Computed values

vdW-DF3-opt2 run on (110)-oriented Sn2Au3Pd2 surface (C2/m), thickness t = 9.8 Å finished: density of states within about 0.2 eV of the Fermi level = 0.444 states/eV per atom
DFT-PBEsol run on ZrYAs (P4/nmm) finished: density of states within about 0.2 eV of the Fermi level = 0.938 states/eV per atom, shear modulus (Hill average) = 53.21 GPa, Young's modulus (Hill average) = 135.7 GPa, elastic constant C11 = 141.2 GPa, elastic constant C12 = 91.39 GPa, elastic constant C13 = 61.29 GPa
DFT-r2SCAN run on Au2GdSi2 (I4/mmm) finished: density of states within about 0.2 eV of the Fermi level = 0.246 states/eV per atom, spin polarisation near the Fermi level = -4.81 %, largest spin moment on one atom = 7.094 μB
HISS run on (11-20)-oriented Ni2Pt2CoSi4 surface (P3m1), thickness t = 3.9 Å finished: density of states within about 0.2 eV of the Fermi level = 0.348 states/eV per atom
DFT-HSE06 run on (0001)-oriented Sn2Se3 surface (R-3c), thickness t = 9.7 Å finished: density of states within about 0.2 eV of the Fermi level = 0.542 states/eV per atom
DFT-PBEsol run on (101)-oriented Cr2La3N6 surface (I4/mmm), thickness t = 3.7 Å finished: density of states within about 0.2 eV of the Fermi level = 0.448 states/eV per atom, spin polarisation near the Fermi level = 99.74 %
DFT-r2SCAN run on Al5In (P4/mmm) finished: density of states within about 0.2 eV of the Fermi level = 0.405 states/eV per atom
DFT-HSE06 run on Rh2SmGe2 (I4/mmm) finished: density of states within about 0.2 eV of the Fermi level = 0.393 states/eV per atom, spin polarisation near the Fermi level = 41.32 %, largest spin moment on one atom = 5.796 μB
HSE12s run on Hf4C2AsTe (P-6m2), (11-20) surface, 3.4 Å film finished: density of states within about 0.2 eV of the Fermi level = 0.453 states/eV per atom
DFT-r2SCAN run on (001)-oriented Ta2TiGe3Si3 surface (C2), thickness t = 20.0 Å finished: density of states within about 0.2 eV of the Fermi level = 0.465 states/eV per atom
DFT-r2SCAN run on (100)-oriented NiHfSi3 surface (Cmmm), thickness t = 3.9 Å finished: density of states within about 0.2 eV of the Fermi level = 0.426 states/eV per atom
SOGGA run on (101)-oriented La4Mg5Ca surface (P4/mmm), thickness t = 15.4 Å finished: density of states within about 0.2 eV of the Fermi level = 1.138 states/eV per atom
DFT-HSE06 run on MoV2, (110) film, ~11 Å thick, outermost V replaced by Nb finished: density of states within about 0.2 eV of the Fermi level = 0.617 states/eV per atom
DFT-PBEsol run on (100)-oriented MnCaSb2 surface (P4/nmm), thickness t = 4.3 Å (remark: not the ground state) finished: density of states within about 0.2 eV of the Fermi level = 0.389 states/eV per atom, largest spin moment on one atom = 3.364 μB
HISS run on (11-20)-oriented GaTi2N surface (R3m), thickness t = 7.4 Å finished: density of states within about 0.2 eV of the Fermi level = 0.405 states/eV per atom
TM run on (010)-oriented Au2Y3Ge4 surface (C2/m), thickness t = 8.7 Å finished: density of states within about 0.2 eV of the Fermi level = 0.396 states/eV per atom
r2SCAN+SOC run on (100)-oriented Rh2Ti surface (Pnma), thickness t = 10.5 Å finished: density of states within about 0.2 eV of the Fermi level = 0.718 states/eV per atom
HISS run on ZnCo4 (I4/m) finished: density of states within about 0.2 eV of the Fermi level = 0.371 states/eV per atom, spin polarisation near the Fermi level = -43.20 %, largest spin moment on one atom = 1.817 μB
DFT-PBEsol run on orthorhombic CoSe2 (Pnnm), (010) surface, 17.2 Å film finished: density of states within about 0.2 eV of the Fermi level = 0.554 states/eV per atom
DFT-PBEsol run on VWRu (P4/nmm), (100) surface, 6.1 Å film finished: density of states within about 0.2 eV of the Fermi level = 1.157 states/eV per atom
r2SCAN+SOC run on (101)-oriented In4AuRh surface (P4/mmm), thickness t = 11.1 Å finished: density of states within about 0.2 eV of the Fermi level = 0.500 states/eV per atom
DFT-r2SCAN run on (110)-oriented Ag2Au3 surface (P4/m), thickness t = 4.5 Å finished: density of states within about 0.2 eV of the Fermi level = 0.214 states/eV per atom
DFT-PBEsol run on (110)-oriented W2NbSi6 surface (I4/mmm), thickness t = 9.1 Å finished: density of states within about 0.2 eV of the Fermi level = 0.565 states/eV per atom
HISS run on (10-10)-oriented Al2Sc surface (P63/mmc), thickness t = 4.6 Å finished: density of states within about 0.2 eV of the Fermi level = 0.426 states/eV per atom
DFT-HSE06 run on MgLa2NbO6 (R-3), (11-20) surface, 8.6 Å film finished: density of states within about 0.2 eV of the Fermi level = 0.291 states/eV per atom
r2SCAN+SOC run on (010)-oriented Al5Rh6Hf surface (Cmmm), thickness t = 18.9 Å finished: density of states within about 0.2 eV of the Fermi level = 0.423 states/eV per atom
r2SCAN+D3(BJ)-ATM run on Ti2Pd2Ag (P4/mbm), (100) surface, 3.7 Å film finished: density of states within about 0.2 eV of the Fermi level = 1.308 states/eV per atom
DFT-r2SCAN run on AlCuNb (I4mm) finished: density of states within about 0.2 eV of the Fermi level = 0.409 states/eV per atom, mean Fermi velocity = 5.027 10⁵ m/s
r2SCAN+D3(BJ) run on (100)-oriented In3Sc2 surface (P4/m), thickness t = 10.6 Å finished: density of states within about 0.2 eV of the Fermi level = 0.792 states/eV per atom
DFT (LDA) run on ZnPd5 (P-62m) finished: density of states within about 0.2 eV of the Fermi level = 1.432 states/eV per atom
DFT-HSE06 run on (11-20)-oriented RuTi4 surface (R-3m), thickness t = 4.4 Å finished: density of states within about 0.2 eV of the Fermi level = 1.045 states/eV per atom
DFT-r2SCAN run on (110)-oriented Pd4CoFe surface (P4/mmm), thickness t = 7.6 Å finished: density of states within about 0.2 eV of the Fermi level = 0.780 states/eV per atom, spin polarisation near the Fermi level = -67.74 %, largest spin moment on one atom = 3.425 μB